First-principles data

According to r²SCAN, the vacancy–H complex (V$_\text{C}$–H$_\text{i}$) in β-SiC (3C polytype, charge +1, Cs but nearly C2v symmetry, atom: the defect's H, with 2 Si as neighbours) has a largest wavenumber from the one-atom partial Hessian (rest of the lattice frozen) of 1474 1/cm, a single-atom vibrational frequency along the axis of intermediate stiffness with all other atoms frozen of 945 1/cm and an Einstein wavenumber along the softest principal axis (all other atoms fixed) of 890 1/cm.
According to r²SCAN, a B interstitial (B$_\text{i}$) in zincblende BN (charge +1, D2d symmetry, atom: the defect's B, with 2 N and 1 B as neighbours) has a largest wavenumber from the one-atom partial Hessian (rest of the lattice frozen) of 1321 1/cm, a single-atom vibrational frequency along the axis of intermediate stiffness with all other atoms frozen of 1089 1/cm and an Einstein wavenumber along the softest principal axis (all other atoms fixed) of 624 1/cm.